Within r2SCAN, extra O atom at an interstitial site near the amorphous Al2O3/amorphous InGaZnO4 interface (2.3 Å from interface 1 in a-InGaZnO4, bonded to 2 O for q = +2 and to 2 Ga + 1 Zn for q = -2) (remark: one site in one model; the glass itself may hold the carrier; includes a wider rearrangement of the stack; the defect moves or rebonds away from this site; not converged with the cell's size; the same calculation in HSE06 missed its lab check) is found to have an E(0/-2) − EV, with EV of amorphous InGaZnO4 of 0.79 eV.
V_O–F complex near the a-SiO2/a-InGaZnO4 interface, model 2 (1.7 Å into the a-SiO2 from interface 1) was studied in r2SCAN (remark: one site in one model; one charge is only metastable; a nearby site is lower; a lower state of another sort isn't counted; includes a wider rearrangement of the stack; the same calculation in HSE06 missed its lab check), where its E(+1/-1) − EV, with EV of amorphous InGaZnO4 equals 1.85 eV.
V_O–S complex near the a-HfO2/a-InGaZnO4 interface (0.8 Å into the a-InGaZnO4 from interface 1) was studied in HSE06 (remark: one site in one model; the glass itself may hold the carrier; includes a wider rearrangement of the stack; this method missed its lab check), where its E(+2/0) − EV, with EV of amorphous InGaZnO4 equals 2.60 eV.